First-principles data

| Crystal | Case | Method | Remark | Result |
|---|---|---|---|---|
| short-circuited ZrN(001)/Hf$_{0.5}$Zr$_{0.5}$O$_{2}$(001)/ZrN(001) heterostructure with Hf$_{0.5}$Zr$_{0.5}$O$_{2}$ in the polar orthorhombic phase (Pca2_1) | 8 cation planes thick, ordered alloy, rock-salt ZrN strained to fit the film, abrupt single-domain model, polarization counted from cubic fluorite, planes counted from the interface that the polarization points away from | r²SCAN+rVV10 | not checked against measurements | average cation charge from Bader analysis in cation layer 7 2.66 e; average cation charge from Bader analysis in cation layer 8 2.38 e |
| wurtzite-type Al$_{0.75}$Y$_{0.25}$N(0001) capacitor with Ta-terminated TaC(111) electrodes at zero bias | 8 cation planes thick, ordered alloy with zigzag chains of the rarer cation, rock-salt TaC strained to fit the film, abrupt single-domain model, planes counted from the interface that the polarization points away from | r²SCAN+rVV10 | not checked against measurements; the electrode is strained by up to 6.2% | average cation charge from Bader analysis in cation layer 7 2.28 e; average cation charge from Bader analysis in cation layer 8 1.70 e |
| a shorted capacitor of polar (Pca21) Hf0.5Zr0.5O2 (001) between Ta-ended TaN(111) electrodes | 10 cation planes thick, ordered alloy, rock-salt TaN strained to fit the film, abrupt single-domain model, polarization counted from cubic fluorite, planes counted from the interface that the polarization points away from | r²SCAN+rVV10 | not checked against measurements; an electrode reconstructed | average cation charge from Bader analysis in cation layer 7 2.67 e; average cation charge from Bader analysis in cation layer 8 2.67 e; average cation charge from Bader analysis in cation layer 9 2.66 e; average cation charge from Bader analysis in cation layer 10 2.16 e |
| a shorted capacitor of polar (Pca21) Hf0.5Zr0.5O2 (001) between Ti-ended TiB2(0001) electrodes | 8 cation planes thick, ordered alloy, AlB2-type TiB2 strained to fit the film, abrupt single-domain model, polarization counted from cubic fluorite, polarized from bottom to top, with one O moved from the film's outermost layer into the electrode at the top interface, one per 79 Å², neutral cell, planes counted from the interface that the polarization points away from | r²SCAN+rVV10 | not checked against measurements | average cation charge from Bader analysis in cation layer 7 2.38 e; average cation charge from Bader analysis in cation layer 8 1.89 e |